First-principles data

Within PBEsol, TiCoAgAl (space group P4mm) (-1.2% biaxial strain in the (001) plane) is found to have a volume of 14 Å³/atom.

Within GLLB-SC, InAlO<sub>3</sub> (space group R3) is found to have a mean electron mass of 0.35 m_e.

CdMnTe2 (space group Cm) (+1.5% uniaxial strain along [010], other dimensions held) was studied in PW91, where its largest spin moment on one atom equals 4.104 μB.

cubic CsCdCl<sub>3</sub> was studied in RPBE (remark: doubtful), where its hole mass (harmonic mean over directions) equals 1.835 m_e.